1. hydroxylated monoclinic HfO2(-111) with terminal and bridging OH densities of 2.3 and 2.3 nm⁻² respectively, band of the torsion of OH bonded to Hf (mixed with the motion of the slab's own bonds; one mode per cell) at the reacting site before the step O-H* + TiCl4 → O-TiCl3* + HCl, 1.3 nm² cell: r2SCAN+rVV10 (remark: not checked against measurements; less sure, as it couples to atoms that were held) integrated IR absorption intensity per cell, polarised along the surface normal 22 km/mol
2. amorphous In-Ga-Zn-O (In:Ga:Zn = 5:1:6), O atom (bonded to 3 In; 2.85 Å from the defect) at an O vacancy holding one H (charge +1; as H on metal; the missing O was bonded to 3 In and 1 Ga; nearest metals Ga at 1.7 Å, In at 2.4 Å, In at 2.4 Å, In at 2.8 Å and Zn at 3.5 Å): r2SCAN (remark: such values missed their lab check; a learned potential made the glass) ¹⁷O C_Q 5.23 MHz, η_Q 0.48
3. Al3Ru2 (space group I4/mmm), hafnium replacing aluminum, the lowest of the inequivalent sites, rich limits set by the pure elements or spontaneous vacancies, ignoring other compounds: RPBE on r2SCAN geometries (remark: not checked against measurements) dissolution energy of Hf from bulk Hf (Ru-rich) -1.43 eV, dissolution energy of Hf from bulk Hf (Al-rich) -0.31 eV
4. substitutionally Te-doped InAlP2 (P-4m2, 3.12% of P sites, 6.8×10²⁰ cm⁻³), ordered alloy, periodic array of neutral dopants, at the undoped r2SCAN lattice, no spin-orbit coupling: r2SCAN (remark: the same calculation in HSE06 missed its lab check) calculated ΔE_g on doping (host-like band edges) -0.029 eV